First-principles data

ilmenite-type manganese metagermanate (R3̄) by PBEsol => total magnetic moment per atom 0.00 μB per atom
GdPt3Ge (P4mm) by OFR2 => total magnetic moment per atom 1.41 μB per atom
Ca2MnS3 (C2/m), at 4 GPa by PBEsol => total magnetic moment per atom 0.00 μB per atom
CrFe₃Te₄ (P4̄3m) by r2SCAN => total magnetic moment per atom 1.47 μB per atom
B2 cobalt monosilicide, [001] axis strained uniaxially by +0.8% by r2SCAN => total magnetic moment per atom 0.46 μB per atom
Eu₂Zn₇Al (P4̄m2), [110] axis strained uniaxially by +1% by HSE06 => total magnetic moment per atom 1.45 μB per atom
NbMn₂Ga (Fm3̄m), FM by HSE12 => total magnetic moment per atom 1.56 μB per atom
Ba2RuZnO6 (I4/mmm), on the lattice of Sr2RuZnO6 by r2SCAN+D3(BJ)-ATM => total magnetic moment per atom 0.20 μB per atom
Mn₂HfTeO₈ (Cmmm), alternating spin-up and spin-down (001) planes by ωB97X => total magnetic moment per atom 0.00 μB per atom
manganese aluminum (Pm3̄m) by r2SCAN+SOC => total magnetic moment per atom 1.60 μB per atom
TaMn₂Ga (P4/mmm) by PBEsol+SOC => total magnetic moment per atom 0.53 μB per atom
Fe₅Al₂ (R3̄m) by mBEEF => total magnetic moment per atom 1.62 μB per atom
Ir₅Co₇ (P3m1) by HSE06 (remark: not the ground state) => total magnetic moment per atom 1.42 μB per atom
TiPt2CoGe2 (P-6m2) by r2SCAN => total magnetic moment per atom 0.37 μB per atom
Co₅Al (Amm2), FM by r2SCAN => total magnetic moment per atom 1.33 μB per atom
copper molybdate-III, (001) biaxial strain, ε = -1% by PBEsol => total magnetic moment per atom 0.00 μB per atom